Computed values

crystal, symmetry, case, theory, remark, substitution energy E_sub [eV]
ordered Ge0.125Si0.875, Pm, "bismuth at the germanium position, 1-in-4 replacement", DFT-PBEsol, doubtful: it includes the strain energy of another functional's geometry, 1.51
trichromium silicide, Pm-3n, "vanadium at the chromium position, 1-in-24 replacement", DFT (LDA), doubtful: it includes the strain energy of another functional's geometry, -0.39